Computed values

In the lab, O3Pr2 (phase not stated) shows a band gap of 3.9 eV. When O₃Pr₂ (space group No. 194) is calculated with r2SCAN (remark: 4f levels left out), the calculated band gap is 4.12 eV. When RbSb₂Se₄ (space group No. 2) is calculated with HSE06, the calculated band gap is 1.59 eV. When B₂LaOs₃ (space group No. 191) is calculated with PBE, the E_form is -0.24 eV atom⁻¹. We ran r2SCAN+rVV10 on Au₃Cl₃F₄ (space group No. 2) and found that its crystal density is 6.17 g/cm³ and its cohesive energy of the solid is 2.65 eV atom⁻¹.